Computed values

monoclinic MgZnCd4O6 in C2 was studied in SevenNet-0+D3(BJ) (machine-learned potential), where its formation energy equals -1.38 eV/atom.
cubic ScAl3N4 in Pm-3m was studied in revTPSS (remark: doubtful: it includes the strain energy of another functional's geometry), where its formation energy equals -1.33 eV/atom.
trigonal Ge5Si7 in P3m1 was studied in r2SCAN, where its formation energy equals 0.03 eV/atom.
orthorhombic Co2Ni2As3P in Pmm2 was studied in PBEsol, where its formation energy equals -0.36 eV/atom.